Computed values

Task: estimate the r²SCAN result for pyrochlore gadolinium stannate.
Answer: vibrational free energy F_vib at T = 50 K 62 meV atom⁻¹, vibrational free energy F_vib at T = 100 K 61 meV atom⁻¹, vibrational free energy F_vib at T = 200 K 51 meV atom⁻¹, vibrational free energy F_vib at T = 298 K 33 meV atom⁻¹, vibrational free energy F_vib at T = 600 K -59 meV atom⁻¹ and vibrational free energy F_vib at T = 1000 K -235 meV atom⁻¹